Computed values

Calculations on an ordered monolayer of the phosphonic acid C12H24F3O3P (R-PO(OH)2 → RPO3H* + H*, R = 12,12,12-trifluorododecyl, H* on a surface anion) on adsorbate-free AlN(10-10) with BEEF-vdW on rev-vdW-DF2 geometries (remark: not checked against measurements; a small difference, which magnifies errors; at one density or more, protons moved, so the layer isn't quite the equation's product) yield an energy change per molecule added on taking the packing density from 2.59 to 3.24 per nm² (negative if energy is released) of -7.7 eV.